Simulation summary

formula	case	method	total spin population on the C atoms [electrons]	total spin population on the Si atoms [electrons]
3C-SiC	silicon-on-carbon antisite, 3C, q = +1, S = 1/2, approx. Cs point group	PBEsol on HSE06 geometries	0.58	0.42